low-density a-InGaZnO4 (ρ = 4.75 g/cm³), O atom (bonded to 2 In and 1 Zn; 2.78 Å from the defect) at an O vacancy holding two H (charge 0; as two H on metals; the missing O was bonded to 2 In, 1 Ga and 1 Zn; nearest metals Zn at 2.0 Å, Ga at 2.4 Å, In at 2.5 Å, In at 2.5 Å and Ga at 3.3 Å)
functional: r2SCAN
remark: such values missed their lab check; a learned potential made the glass
¹⁷O NMR quadrupolar coupling parameter C_Q: 5.10 MHz
electric field gradient asymmetry parameter: 0.87